First-principles data

a-HfO$_2$ with an OH site density of 6.7 sites/nm², reaction [CHO2]* + Hf(NMe2)4 → NMe2* + [CHO2]Hf(NMe2)3* (Hf(NMe2)4 = tetrakis(dimethylamido)hafnium) at a full inhibitor layer of HCOOH (bound by HCOOH + OH* → CHO2* + H2O; 6.7 per nm²), less one molecule per cell,, supercell area 1.19 nm², p$_{gas}$ = 10 Pa by transition-state theory on optB88-vdW//r2SCAN+rVV10 (remark: not checked against measurements; from a constrained structure, not a true saddle; one patch of a glass that a learned potential made; with estimated vibrations) -> log10(k/s⁻¹) from the adsorbed state at 250 °C 11.6
bare (100) face of TiN, reaction GaMe3 → GaMe2* + Me* (GaMe3 = trimethylgallium) at a full inhibitor layer of butanethiol (bound by BuSH → C4H9S* + ½ H2; 5.6 per nm²), less one molecule per cell,, slab cell with a surface area of 1.78 nm² by rev-vdW-DF2//r2SCAN+rVV10 (remark: not checked against measurements; from a constrained structure, not a true saddle; the inhibitors move aside, over an unknown barrier; the reference layer relaxed to a lower form) -> transition-state energy referenced to the reactants at infinite separation 0.88 eV, energy barrier with respect to the adsorbed state 1.25 eV, TS energy on the inhibited surface relative to that on the uninhibited surface, each at its best site 0.81 eV